[r2SCAN+rVV10] a-SiO₂ (4.1 OH/nm²), band of the bend of OH bonded to Si (mixed with the Si-O stretch of OH bonded to Si; the 2nd highest in wavenumber of 3 such; 2 modes per cell), computational cell 1.5 nm² in area (remark: not checked against measurements; one small patch, and a learned potential made the glass): infrared intensity (per cell, field normal to the surface) = 250 km/mol